First-principles data

When the Ga-N pair (Ga_Hf–N_O) in ordered Hf₀.₅Zr₀.₅O₂ in Pc, #7 (polar o-phase, alternating Hf/Zr (001) layers, q = +2, 4-coordinate O site, defect point group C1) is calculated with RPBE at r²SCAN's lattice, the average distance between the defect N atom and 2 neighboring O atoms is 1.459 Å.
When the N-vacancy pair (N_O–V_La) in rhombohedral AlLaO₃ in R3̄c, #167 (charge state +2, C1 symmetry) is calculated with r2SCAN meta-GGA (remark: the structure may be metastable in r2SCAN; further local modes may be missing), the average distance between the defect N atom and 2 neighboring O atoms is 1.288 Å and the total spin magnetic moment is 0 μ_B.
We ran r2SCAN meta-GGA on the N-Na pair (N_O–Na_Mg) in MgO (charge state +3, C1 symmetry) and found that its average distance between the defect N atom and 2 neighboring O atoms is 1.396 Å and its total spin magnetic moment is 1 μ_B.
When the N-Sn pair (N_O–Sn_Hf) in baddeleyite-type HfO₂ (charge state +4, 3-fold coordinated O site, C1 symmetry) is calculated with RPBE at r²SCAN's lattice, the average distance between the defect N atom and 2 neighboring O atoms is 1.377 Å.